Computed values

crystal  case  functional  remark  γ$_{surf}$ (mean of both faces) [J/m2]  energy above the bulk monoclinic (P21/c) polymorph [meV per cation]  parent-crystal ΔE vs. bulk monoclinic (P21/c) [meV per cation]
unsupported (110) nanosheet comprising 4 cationic layers of orthorhombic Pbcn-Hf$_{0.5}$Zr$_{0.5}$O$_2$  Miller indices referred to a 5.0 × 5.7 × 5.2 Å cell, alternating Hf and Zr planes, clean surface  one-shot HSE06 on r2SCAN+rVV10 orbitals and geometries  not checked against measurements  1.42  517.8  82.6